Within r2SCAN+D3(BJ), a substitutional Mo impurity at the Hf site (site 1 of 3) in C4 Hf5 N1 (C2/m, #12) (1 in 15) is found to have an energy of substitution of 3.11 eV.
Neutral Ni on the Pt site in Ni4 Pt1 Zr1 (F-43m, #216) (24-atom cell, from the pure elements) was studied in DFT-PBEsol, where its E_f equals 1.16 eV.
A substitutional Pd impurity at the W site in hP12-tungsten diboride (P6_3/mmc, #194) (25% Pd) was studied in r2SCAN+SOC, where its DOS near EF (about ±0.4 eV) equals 0.231 states/eV per atom.
A sheet of HgPF6Br was studied in DFT-PBEsol (remark: doubtful), where its lattice parameter b equals 5.587 Å and its thickness t measured between outermost atomic centres equals 4.457 Å.